Within GGA-PBEsol, alpha-Al2O3 (R-3c) (-2.4% biaxial strain in the (0001) plane) is found to have a direction-averaged hole mass m_h (harmonic mean) of 1.181 m_e.